Calculated properties

According to revPBE0, orthorhombic BiNS2F6 (space group Cmmm) (shear strain of +2.25% between the [100] and [010] directions) has a calculated band gap of 3.7 eV. At the r2SCAN level, trigonal Bi2NiSr3O9 (space group P-3m1) shows a volume of 14 Å³ per atom. According to HSE06, orthorhombic In2S (space group Fmm2) has a calculated band gap of 0.0 eV. According to ωB97X, triclinic ZrS2I2 (space group P-1) ((001) biaxial strain, ε = +1%) has a calculated smallest direct gap of 6.841 eV. At the PBEsol level, hexagonal GaSc4C2Sb (space group P-6m2) shows an elastic constant C33 of 190.8 GPa, an elastic constant C44 of 57.27 GPa, a Poisson's ratio (Hill average) of 0.235, a longitudinal speed of sound in a polycrystal of 6.238 km/s, a transverse speed of sound in a polycrystal of 3.670 km/s and an elastic Debye temperature of 470.0 K. According to WC, cubic SnSc3 (space group Pm-3m) (lattice parameters set to Ti3Sn values) has a density of states within about 0.2 eV of the Fermi level of 1.479 states/eV per atom and a mean Fermi velocity of 2.175 10⁵ m/s. According to r2SCAN, orthorhombic TiWSi2 (space group Pmn21) has a volume of 14 Å³ per atom. At the PBEsol level, cubic Fe13Ge3 (space group Pm-3m) ((001) biaxial strain, ε = +0.75%) shows a calculated band gap of 0.0 eV. According to HSE06, L12 Pt3Ti (uniaxially strained by -3% along [110], zero transverse strain) has a calculated band gap of 0.0 eV. According to r2SCAN, RhPtAl2 (space group Fm-3m) (on the lattice of RhNiAl2) has a density of states within about 0.2 eV of the Fermi level of 0.583 states/eV per atom, a mean Fermi velocity of 5.168 10⁵ m/s, an elastic constant C11 of 267.5 GPa, an elastic constant C12 of 335.7 GPa and an elastic constant C44 of 150.6 GPa. According to MACE-MPA-0 (machine-learned potential), orthorhombic NiIr2 (space group Pnma) has a formation energy of 0.0 eV per atom. At the HSE06 level, L21 SnCuNi2 ((111) in-plane biaxial strain of -3%, no out-of-plane cell relaxation) shows a density of states within about 0.2 eV of the Fermi level of 0.345 states/eV per atom, a mean Fermi velocity of 9.450 10⁵ m/s, an energy relative to the unstrained cell of 30.82 meV/atom and a mean in-plane stress, positive in tension of -13.76 GPa. At the PET-OMat-S (machine-learned potential) level, Sc2Ni2Zn (space group Immm) shows a lowest optical phonon at the zone centre (negative if imaginary) of 107.3 cm⁻¹. According to HSE06, orthorhombic ReWNb2S8 (space group Pmm2) (ordering with Pmm2 symmetry, 57% of pairs unlike) has a calculated band gap of 0.0 eV. According to PBEsol, orthorhombic Ga2Sr2Se5 (space group Ima2) has a calculated band gap of 0.0 eV. According to PBEsol, monoclinic PdLa4O7 (space group C2/m) (under uniaxial strain of +1% in the [001] direction) has a calculated smallest direct gap of 0.837 eV. At the PBEsol+DMFT level, trigonal Co10WNb (space group P312) (at 4.5 GPa) shows a largest lasting moment of a d shell in the paramagnet of 0.465 μB, a largest instantaneous moment of a d shell of 1.731 μB and a mass enhancement of the quasiparticles of 1.667. At the HSE06 level, GeC (space group R3m) shows a calculated band gap of 2.8 eV. According to GW (G0W0 from r2SCAN), Cd5HgS3TeSe2 (space group Cm) (-0.8% biaxial strain in the (001) plane) has a calculated band gap of 1.1 eV. At the HSE06 level, monoclinic Nb3ScYC4 (space group Cm) shows a calculated band gap of 0.0 eV. According to PBEsol, NiPtBi3 (space group P21/m) (at 2 GPa) has a density of states within about 0.2 eV of the Fermi level of 0.493 states/eV per atom. At the HSE06 level, monoclinic Zn5CdSTe3Se2 (space group Pm) shows a calculated band gap of 1.7 eV. At the r2SCAN+D3(BJ) level, MoSnS4 (space group Pmmn) shows a volume of 21 Å³ per atom. According to MS-PBEl, orthorhombic C10H6As4O4 (space group Fmmm) ((001) biaxial strain, ε = +2.4%) has a density of states within about 0.4 eV of the Fermi level of 0.052 states/eV per atom. According to r2SCAN, monoclinic NbTiGe2Si2 (space group C2) has a lattice constant a of 4.899 Å, a lattice constant b of 8.514 Å, a lattice constant c of 4.993 Å, a density of 6.255 g/cm³, a mean distance to the nearest neighbour of 2.581 Å and a β of the conventional cell of 119.3 °. According to HSE06, hexagonal Al3NiCoIrZr3 (space group P-6) has a density of states within about 0.4 eV of the Fermi level of 0.327 states/eV per atom. At the PET-OMat-S (machine-learned potential) level, Ti2RuPt3Si4 (space group P-4m2) (at 15 GPa) shows a volume of 15 Å³ per atom. At the HSE06 level, tetragonal ZnMnLa2As2Se2 (space group P-4m2) (remark: not the ground state; doubtful: it includes the strain energy of another functional's geometry) shows a formation energy of -1.0 eV per atom. At the rVV10 level, trigonal SiGeO4 (space group P-3m1) shows a formation energy of -2.0 eV per atom. At the PBEsol level, orthorhombic RuHfGe (space group Pnma) ((100) in-plane biaxial strain of +1%, no out-of-plane cell relaxation) shows a density of states within about 0.4 eV of the Fermi level of 0.453 states/eV per atom, an energy relative to the unstrained cell of 4.744 meV/atom and a mean in-plane stress, positive in tension of 4.669 GPa. According to HSE06, Eu3SnZnTe5 (space group R3m) (+3% biaxial strain in the (0001) plane) has a net magnetic moment of 2.1 μB per atom. At the SOGGA level, trigonal In8NbMn3 (space group P3m1) (at 10 GPa) shows a net magnetic moment of 0.9 μB per atom.